First-principles data

| compound | functional | remark | result |
|---|---|---|---|
| a single Bi adatom on bare GaN(10-10) | transition-state theory on PBEsol with r2SCAN+rVV10's prefactor | the same calculation in r2SCAN+rVV10 missed its lab check on barriers | jump rate per path along the easiest diffusion direction at 25 °C 23 s⁻¹; jump rate per path along the easiest diffusion direction at 100 °C 3600 s⁻¹; jump rate per path along the easiest diffusion direction at 250 °C 1.1e+06 s⁻¹; jump rate per path along the easiest diffusion direction at 400 °C 2.7e+07 s⁻¹ |
| isolated Nb adatom on Au(111) | transition-state theory on RPBE with r2SCAN+rVV10's prefactor | the same calculation in r2SCAN+rVV10 missed its lab check on barriers; the adatom is metastable, as it's lower once it enters or rearranges the surface; only a scale, as the barrier is under 3 kT | jump rate per path along the easiest diffusion direction at 25 °C 1.4e+12 s⁻¹; jump rate per path along the easiest diffusion direction at 100 °C 1.6e+12 s⁻¹; jump rate per path along the easiest diffusion direction at 250 °C 2e+12 s⁻¹; jump rate per path along the easiest diffusion direction at 400 °C 2.3e+12 s⁻¹ |
| isolated Zr adatom on Ag(111) | transition-state theory on r2SCAN+rVV10 | this method missed its lab check on barriers; only a scale, as the barrier is under 3 kT | jump rate per path along the easiest diffusion direction at 25 °C 8.5e+11 s⁻¹; jump rate per path along the easiest diffusion direction at 100 °C 9.3e+11 s⁻¹; jump rate per path along the easiest diffusion direction at 250 °C 1e+12 s⁻¹; jump rate per path along the easiest diffusion direction at 400 °C 1.1e+12 s⁻¹ |
| Mg/c-TaN(100) (single adatom, clean distorted surface) | transition-state theory on r2SCAN+rVV10 with rev-vdW-DF2's prefactor | this method missed its lab check on barriers; the slab's magnetism may be an artefact; a soft, vacancy-free slab, unlike the real crystal | jump rate per path along the easiest diffusion direction at 25 °C 1.6e+06 s⁻¹; jump rate per path along the easiest diffusion direction at 100 °C 3e+07 s⁻¹; jump rate per path along the easiest diffusion direction at 250 °C 8.8e+08 s⁻¹; jump rate per path along the easiest diffusion direction at 400 °C 5.7e+09 s⁻¹ |
| one Ni adatom on the Mo(110) surface biaxially compressed by 3% | transition-state theory on RPBE with r2SCAN+rVV10's prefactor | not checked against measurements | jump rate per path along the easiest diffusion direction at 25 °C 560000 s⁻¹; jump rate per path along the easiest diffusion direction at 100 °C 1.1e+07 s⁻¹; jump rate per path along the easiest diffusion direction at 250 °C 3.5e+08 s⁻¹; jump rate per path along the easiest diffusion direction at 400 °C 2.3e+09 s⁻¹ |
| isolated Co adatom on Cu(100) whose top layer contains Au at a fraction of 1/4 | transition-state theory on PBEsol with r2SCAN+rVV10's prefactor | not checked against measurements; the added element's arrangement is assumed | jump rate per path along the easiest diffusion direction at 25 °C 0.10 s⁻¹; jump rate per path along the easiest diffusion direction at 100 °C 54 s⁻¹; jump rate per path along the easiest diffusion direction at 250 °C 69000 s⁻¹; jump rate per path along the easiest diffusion direction at 400 °C 3.6e+06 s⁻¹ |
| a single Pt adatom on W(100) | transition-state theory on PBEsol with r2SCAN+rVV10's prefactor | the same calculation in r2SCAN+rVV10 missed its lab check on barriers | jump rate per path along the easiest diffusion direction at 25 °C 8.4e-06 s⁻¹; jump rate per path along the easiest diffusion direction at 100 °C 0.025 s⁻¹; jump rate per path along the easiest diffusion direction at 250 °C 220 s⁻¹; jump rate per path along the easiest diffusion direction at 400 °C 35000 s⁻¹ |
| single Os adatom on clean RuAl(110) | transition-state theory on r2SCAN+rVV10 with rev-vdW-DF2's prefactor | this method missed its lab check on barriers; the program warned about an electronic state; the slab's magnetism may be an artefact | jump rate per path along the easiest diffusion direction at 25 °C 2e-06 s⁻¹; jump rate per path along the easiest diffusion direction at 100 °C 0.0082 s⁻¹; jump rate per path along the easiest diffusion direction at 250 °C 110 s⁻¹; jump rate per path along the easiest diffusion direction at 400 °C 21000 s⁻¹ |
| individual molybdenum adatom on a two-monolayer pseudomorphic silver film on Pt(111) | transition-state theory on r2SCAN+rVV10 with PBEsol's prefactor | not checked against measurements; the slab's magnetism may be an artefact; the added element's arrangement is assumed; only a scale, as the barrier is under 3 kT | jump rate per path along the easiest diffusion direction at 25 °C 6.6e+11 s⁻¹; jump rate per path along the easiest diffusion direction at 100 °C 7.6e+11 s⁻¹; jump rate per path along the easiest diffusion direction at 250 °C 9e+11 s⁻¹; jump rate per path along the easiest diffusion direction at 400 °C 9.9e+11 s⁻¹ |
| a single Mg adatom on bare NiSi(010), in the setting Pnma, whose b is the shortest axis | transition-state theory on rev-vdW-DF2 with r2SCAN+rVV10's prefactor | the same calculation in r2SCAN+rVV10 missed its lab check on barriers; probably depends on the cell's size; the thin slab distorts; the surface is metastable, as it has a lower form | jump rate per path along the easiest diffusion direction at 25 °C 9500 s⁻¹; jump rate per path along the easiest diffusion direction at 100 °C 520000 s⁻¹; jump rate per path along the easiest diffusion direction at 250 °C 5.1e+07 s⁻¹; jump rate per path along the easiest diffusion direction at 400 °C 6.4e+08 s⁻¹ |
| lone P adatom on an octahedrally coordinated (1T) ZrS2 monolayer | transition-state theory on r2SCAN+rVV10 | this method missed its lab check on barriers | jump rate per path along the easiest diffusion direction at 25 °C 1.6e+06 s⁻¹; jump rate per path along the easiest diffusion direction at 100 °C 2.6e+07 s⁻¹; jump rate per path along the easiest diffusion direction at 250 °C 6.5e+08 s⁻¹; jump rate per path along the easiest diffusion direction at 400 °C 3.8e+09 s⁻¹ |
| a single Pd adatom on Ru(0001) | transition-state theory on r2SCAN+rVV10 | this method missed its lab check on barriers; the program warned about an electronic state; only a scale, as the barrier is under 3 kT | jump rate per path along the easiest diffusion direction at 400 °C 1.1e+11 s⁻¹ |
| isolated Cl adatom on Zn(0001) | transition-state theory on RPBE with r2SCAN+rVV10's prefactor | the same calculation in r2SCAN+rVV10 missed its lab check on barriers; only a scale, as the barrier is under 3 kT | jump rate per path along the easiest diffusion direction at 25 °C 2.9e+11 s⁻¹; jump rate per path along the easiest diffusion direction at 100 °C 4.9e+11 s⁻¹; jump rate per path along the easiest diffusion direction at 250 °C 9.1e+11 s⁻¹; jump rate per path along the easiest diffusion direction at 400 °C 1.3e+12 s⁻¹ |
| single Na adatom on fully H-passivated 4H-SiC(0001), one H on every outermost Si atom | transition-state theory on PBEsol with r2SCAN+rVV10's prefactor | the same calculation in r2SCAN+rVV10 missed its lab check on barriers; only a scale, as the barrier is under 3 kT | jump rate per path along the easiest diffusion direction at 100 °C 1.3e+11 s⁻¹; jump rate per path along the easiest diffusion direction at 250 °C 3e+11 s⁻¹; jump rate per path along the easiest diffusion direction at 400 °C 4.8e+11 s⁻¹ |
| a single Cu adatom on Al(111) under 3% of biaxial tension | transition-state theory on r2SCAN+rVV10 | not checked against measurements; only a scale, as the barrier is under 3 kT | jump rate per path along the easiest diffusion direction at 25 °C 4e+11 s⁻¹; jump rate per path along the easiest diffusion direction at 100 °C 5.9e+11 s⁻¹; jump rate per path along the easiest diffusion direction at 250 °C 9.2e+11 s⁻¹; jump rate per path along the easiest diffusion direction at 400 °C 1.2e+12 s⁻¹ |
| isolated Bi adatom on Re(0001) | transition-state theory on r2SCAN+rVV10 | this method missed its lab check on barriers | jump rate per path along the easiest diffusion direction at 25 °C 6.1e+09 s⁻¹; jump rate per path along the easiest diffusion direction at 100 °C 1.7e+10 s⁻¹ |
| Ga₁/h-BN monolayer (single adatom) | transition-state theory on PBEsol with r2SCAN+rVV10's prefactor | the same calculation in r2SCAN+rVV10 missed its lab check on barriers; only a scale, as the barrier is under 3 kT | jump rate per path along the easiest diffusion direction at 25 °C 2.5e+11 s⁻¹; jump rate per path along the easiest diffusion direction at 100 °C 3.1e+11 s⁻¹; jump rate per path along the easiest diffusion direction at 250 °C 4e+11 s⁻¹; jump rate per path along the easiest diffusion direction at 400 °C 4.6e+11 s⁻¹ |
| Mn₁ on 3% biaxially strained (tensile) monolayer WSe2 | transition-state theory on rev-vdW-DF2 with r2SCAN+rVV10's prefactor | the same calculation in r2SCAN+rVV10 missed its lab check on barriers; a closer site of lower spin may have been missed; only a scale, as the barrier is under 3 kT | jump rate per path along the easiest diffusion direction at 400 °C 3.1e+11 s⁻¹ |
| single Mn adatom on graphene with its in-plane lattice constant expanded by 3% in both directions | transition-state theory on PBEsol with r2SCAN+rVV10's prefactor | the same calculation in r2SCAN+rVV10 missed its lab check on barriers; a closer site of lower spin may have been missed; only a scale, as the barrier is under 3 kT | jump rate per path along the easiest diffusion direction at 250 °C 1.9e+11 s⁻¹; jump rate per path along the easiest diffusion direction at 400 °C 3.5e+11 s⁻¹ |
| single In adatom on Cl-terminated Si(111) (one Cl per surface Si atom) | transition-state theory on r2SCAN+rVV10 | this method missed its lab check on barriers; may depend on the cell and k-mesh | jump rate per path along the easiest diffusion direction at 25 °C 1e+10 s⁻¹; jump rate per path along the easiest diffusion direction at 100 °C 2.7e+10 s⁻¹ |
| a single In adatom on bare TiN(111), ending in Ti | transition-state theory on RPBE with rev-vdW-DF2's prefactor | the same calculation in r2SCAN+rVV10 missed its lab check on barriers; the program warned about an electronic state; the slab's magnetism may be an artefact; only a scale, as the barrier is under 3 kT | jump rate per path along the easiest diffusion direction at 25 °C 9.8e+10 s⁻¹; jump rate per path along the easiest diffusion direction at 100 °C 1.7e+11 s⁻¹; jump rate per path along the easiest diffusion direction at 250 °C 3.3e+11 s⁻¹; jump rate per path along the easiest diffusion direction at 400 °C 4.7e+11 s⁻¹ |
| one Ti adatom on the Rh(111) surface biaxially compressed by 3% | transition-state theory on r2SCAN+rVV10 with PBEsol's prefactor | not checked against measurements; the slab's magnetism may be an artefact | jump rate per path along the easiest diffusion direction at 25 °C 8.1e+07 s⁻¹; jump rate per path along the easiest diffusion direction at 100 °C 6.7e+08 s⁻¹; jump rate per path along the easiest diffusion direction at 250 °C 7.4e+09 s⁻¹; jump rate per path along the easiest diffusion direction at 400 °C 2.8e+10 s⁻¹ |
| lone In adatom on an octahedrally coordinated (1T) SnS2 monolayer | transition-state theory on PBEsol with r2SCAN+rVV10's prefactor | the same calculation in r2SCAN+rVV10 missed its lab check on barriers | jump rate per path along the easiest diffusion direction at 25 °C 3.7e+09 s⁻¹; jump rate per path along the easiest diffusion direction at 100 °C 1.2e+10 s⁻¹; jump rate per path along the easiest diffusion direction at 250 °C 4.4e+10 s⁻¹ |
| a single V adatom on bare MgO(100) | transition-state theory on PBEsol with r2SCAN+rVV10's prefactor | the same calculation in r2SCAN+rVV10 missed its lab check on barriers; assumes that the spin changes freely along the path; functionals disagree on its spin | jump rate per path along the easiest diffusion direction at 25 °C 3000 s⁻¹; jump rate per path along the easiest diffusion direction at 100 °C 170000 s⁻¹; jump rate per path along the easiest diffusion direction at 250 °C 1.7e+07 s⁻¹; jump rate per path along the easiest diffusion direction at 400 °C 2.2e+08 s⁻¹ |